Calculated properties

Formula & Case & Method & Remark & Result \\
\hline
bare (111)-oriented copper surface & N atom (bonded to 2 C and Zr; N-C 1.45 Å, N-Zr 2.08 Å) of intact adsorbed Zr(NMe2)4, coverage 0.67 × 10¹⁴ cm⁻² & r2SCAN ΔSCF on r2SCAN+rVV10 geometries & not checked against measurements; the hole is probably overscreened in this small cell; a charge-transfer final state, so the main line may lie higher & N 1s BE shift (adsorbate-free surface WF added, ref. N bonded to 2 C and Zr in TDMAZ gas) -0.03 eV; final-state (screening) part of the N 1s shift (relative to N bonded to 2 C and Zr in gaseous Zr(NMe2)4, after adding the adsorbate-free surface's work function) -1.57 eV \\
clean TiN(100) slab & N atom (in C4H10N; bonded to 2 C, and to Ti of the surface) of the adsorbed product of the step Ta(NtBu)(NEt2)3 → Ta(NtBu)(NEt2)2* + NEt2*, coverage 0.86 × 10¹⁴ cm⁻² & r2SCAN ΔSCF on r2SCAN+rVV10 geometries & not checked against measurements; the product may have lower forms; the hole is probably overscreened in this small cell & core-level N 1s binding-energy shift (relative to N bonded to 2 C and Ta in gaseous Ta(NtBu)(NEt2)3, after adding the adsorbate-free surface's work function) -2.24 eV; final-state (screening) part of the N 1s shift (relative to N bonded to 2 C and Ta in gaseous Ta(NtBu)(NEt2)3, after adding the adsorbate-free surface's work function) -1.83 eV \\
α-germanium & pair made of indium on a lattice site and nitrogen on a lattice site, at the measured lattice, charge 0, atom: N with 3 Ge at 2.06 Å and 1 In at 2.34 Å, part of the defect & HSE06 ΔSCF on r2SCAN geometries & such values missed their lab check; one k-point can split like atoms by about 0.3 eV & N 1s core-level binding energy shift relative to substitutional N on the Ge site in charge state -1 1.19 eV \\
SiO2 on Si3N4 & N atom (bonded to 1 N at 1.45 Å and 2 Si at 1.69 to 1.73 Å; 2.6 Å from the defect's centre; 5.2 Å into the amorphous Si3N4 from the interface) at interstitial O (charge 0; 2.9 Å into the amorphous Si3N4 from the interface) in a stack & HSE06 ΔSCF & atoms' shifts narrowly missed their lab check; one small model of the interface; atoms move off their sites & core-level shift (CLS) of N 1s from its mean binding energy inside the pristine (defect-free) amorphous Si3N4 1.17 eV \\
bare monoclinic ZrO2(-111) & N atom (in C2H6N; bonded to 2 C, and to Zr of the surface; N-C 1.43 to 1.45 Å, N-surface Zr 2.13 Å) of the adsorbed product of the step Hf(NMe2)3* → Hf(NMe2)2* + NMe2* (earlier: Hf(NMe2)4 dissociates at its bond to NMe2), coverage 0.75 per nm² & r2SCAN ΔSCF on r2SCAN+rVV10 geometries & not checked against measurements; the product may have lower forms & N 1s binding energy shift relative to N bonded to 2 C and one Hf in gas-phase TDMAH -0.32 eV; nitrogen 1s chemical shift (initial-state part, relative to nitrogen bonded to 2 C and Hf in TDMAH vapour) 0.92 eV; electronic relaxation contribution to the nitrogen 1s core-electron binding energy shift relative to N bound to 2 C and Hf in gas-phase Hf[N(CH3)2]4 -1.24 eV \\
fluorinated monoclinic HfO2(-111) surface (18.3 F/nm²) & N atom (bonded to 2 C and Zr; one of 2 alike) of intact adsorbed ZrCp(NMe2)3, coverage 0.76 × 10¹⁴ cm⁻² & HSE06 ΔSCF on r2SCAN+rVV10 geometries & not checked against measurements; the surface is metastable, as it has a lower form; partly dissociated, with a bond stretched by over 18%; a bond of the surface opens & N 1s CLS relative to gas-phase ZrCp(NMe2)3 reference (N bonded to 2 C and Zr, mean over 3 atoms) 1.57 eV \\
Si3N4/GaN system (polar GaN orientations) & N atom (bonded to 3 Ga at 1.84 to 1.86 Å; 0.0 Å from the defect's centre; 0.8 Å into the GaN from the interface at the N face (000-1) of GaN) at an N dangling bond (backed by three Ga) (charge -1; 0.8 Å into the GaN from the interface at the N face (000-1) of GaN) in a stack & HSE06 ΔSCF & atoms' shifts narrowly missed their lab check; one small model of the interface & N 1s binding energy shift referenced to the average in the interior of defect-free GaN -1.69 eV \\
wurtzite aluminum nitride & pair made of boron incorporated on the aluminum sublattice and calcium incorporated on the aluminum sublattice, charge -1, atom: N with 1 B at 1.45 Å, 2 Al at 1.87 Å and 1 Ca at 2.24 Å, 1.5 Å from the defect & PBEsol ΔSCF on r2SCAN geometries & such values missed their lab check & N 1s XPS chemical shift relative to the defect-free host -0.66 eV \\